{"formula": "methylated a-SiO₂ representing SiOCH, with surface densities of 2.8 nm⁻² for Si-CH₃ and 1.4 nm⁻² for OH", "case": "reaction O-H* + SiH2I2 → O-SiH2I* + HI at a full inhibitor layer of (dimethylamino)trimethylsilane (bound by SiMe3(NMe2) + H* → SiC3H9* + C2H7N; 0.7 per nm²), in-plane cell area 1.45 nm²", "xc": "r2SCAN+rVV10", "remark": "one patch of a glass that a learned potential made; the slab may have a lower form", "transition-state Bader charge of the reacting O atom [e]": -1.55, "transition-state Bader charge of the reacting H atom [e]": 0.62, "transition-state Bader charge of the reacting Si atom [e]": 2.55, "transition-state Bader charge of the reacting I atom [e]": -0.55}